{"compound": "amorphous organosilicate dielectric (SiCOH) with a CH₂ bridge fraction of 0.25 (model composition Si₃₂C₁₆O₄₈H₃₂)", "system": "reaction Si-O + HF → Si-F + H-O of one molecule with one Si-O bond, at one 1.62 Å bond picked for a low transition state, with the attacked Si bonded to 3 O and 1 C, and the leaving O to 2 Si at an angle of 127° to the bond", "method": "PBE0-D3(BJ) on r²SCAN+rVV10 geometries", "remark": "not checked against measurements; the glass is a bond-switching model", "reactant complex energy with respect to the isolated molecule and the empty glass [eV]": -0.52}
{"compound": "zinc-blende SiGe", "space_group": "F-43m", "system": "Sb on Si's site next to interstitial H, an ordered alloy, net spin 0 μB at charge +2 and 1 μB at charge +1, in a metastable form at charge +1", "method": "r2SCAN", "remark": "one charge is never the lowest (negative U); the pair isn't bound at some charges", "mass-weighted structural difference ΔQ = (Σ mi ΔR_i²)^½ between charge states +2 and +1 [amu^½ Å]": 1.08, "maximum ionic displacement between the +2 and +1 charge states [angstrom]": 0.09}
{"compound": "bare Mo(110)", "system": "C atom (bonded to 3 H and Al, and to Mo of the surface) of intact adsorbed AlMe2(OiPr), coverage 0.89 per nm²", "method": "PBEsol ΔSCF on r²SCAN+rVV10 geometries", "remark": "not checked against measurements; at best metastable, as a reacted form is lower", "C 1s XPS chemical shift from C bound to 3 H and one Al in gas-phase (CH3)2AlOCH(CH3)2, with the work function of the surface before adsorption added [eV]": -1.39}
{"compound": "electron-induced dipolar dissociation of gaseous Co(CO)(NO)(OH₂) into Co(CO)(OH₂)⁺ and NO⁻", "method": "CCSD(T)//ωB97X-D3(BJ)", "remark": "not checked against measurements; some of this molecule's thresholds have a large triples correction", "0 K thermochemical threshold energy [eV]": 8.03}
{"compound": "aqueous complexation reaction [Ni(NH₂OH)(H₂O)₅]2+ + NH₂OH = [Ni(NH₂OH)₂(H₂O)₄]2+ + H₂O", "system": "ligand, in any protonation state: hydroxylamine", "method": "ωB97M-V/C-PCM//B3LYP-D4 with no outer waters", "remark": "the same calculation in ωB97M-V/SMD missed its lab check", "common logarithm of the equilibrium binding constant at 25 °C": 2.6}
{"compound": "O interstitial in low-density amorphous InGaZnO₄ (5.24 g/cm³)", "system": "at a site where it rests at charge 0 as a peroxide ion, with O bonded to Zn at 1.96 Å, Zn at 2.10 Å, In at 2.23 Å, and O bonded to Zn at 2.01 Å, In at 2.32 Å, Fermi level at the conduction band minimum, against ½O2", "method": "HISS", "remark": "a learned potential made the glass; not checked against measurements, and a related check on crystals missed; one site in one model", "formation energy in charge state 0 [eV]": 0.79, "formation energy in charge state -2 [eV]": -1.80}
{"compound": "amorphous SiO₂ film surface with an areal OH density of 4.1/nm²", "system": "reaction O-H* + MoCp2H2 → O-MoH(C5H5)2* + H2 (MoCp2H2 = bis(cyclopentadienyl)dihydridomolybdenum) at a full inhibitor layer of bis(dimethylamino)dimethylsilane (bound by SiMe2(NMe2)2 + H* → SiC4H12N* + C2H7N; 2.1 per nm²), 1.45 nm² cell", "method": "HSE06-D3(BJ)//r²SCAN+rVV10", "remark": "not checked against measurements; a spectator ligand has slipped on or left its metal; an unconfirmed saddle; one patch of a glass that a learned potential made; the slab has a lower form", "energy of the transition state with respect to the separated reactants [eV]": 2.36, "activation barrier relative to the adsorbed state [eV]": 3.24, "shift of the transition-state energy by the inhibitor, inhibited less uninhibited surface, each at its best site [eV]": 2.11}
{"compound": "PtCl(CO)2 adsorbed on Si-terminated PtSi(011) (axes b < a < c)", "method": "rev-vdW-DF2", "remark": "a bond is so stretched that an adsorbate may be little more than its pieces; some starts fell apart, so it may be short-lived", "shortest bond from adsorbate Pt to surface Pt [angstrom]": 2.73, "closest C(ads)–Si(surf) contact [angstrom]": 1.95, "closest Cl(ads)–Si(surf) contact [angstrom]": 2.15, "d_max(Pt-C) within the adsorbate [angstrom]": 2.04, "d(C–O) in the adsorbate [angstrom]": 1.19}